HSE06-D3//r2SCAN+rVV10 predicts that Si2H6 adsorbed on α-cristobalite SiO2(101) with 4.9 single silanols per nm² (coverage 0.61 per nm², intact) (remark: the same calculation in r2SCAN+rVV10 missed its lab check) has an adsorption energy (negative if bound) of -0.43 eV.

rev-vdW-DF2 gives Ir(EtCp)(cod) adsorbed on Ir(111) precovered with 5.0 O per nm² (1.61 nm² cell, cod: 1,5-cyclooctadiene) (remark: this method missed its lab check on clean surfaces) an adsorption energy (negative if bound) of -1.52 eV and a change in adsorption energy from the clean surface (positive if weaker) of -0.18 eV.